Crystal	System	Theory	Remark	Result
B_Nb in Nb(110) (site depth 2.2 Å)	-	RPBE on rescaled rev-vdW-DF2 geometries	the same calculation in rev-vdW-DF2 missed its lab check on pure metals	substitution energy (B taken from gaseous BH3 minus 3/2 H2, Nb returned to solid Nb) 0.15 eV; segregation energy (from the like site 4.6 Å deep, negative if this site is favored) -0.33 eV
[WO4]2− in water	four-coordinate tetrahedral, total spin 0	B3LYP-D4/C-PCM with no outer waters	-	bond length from W to oxo 1.795 Å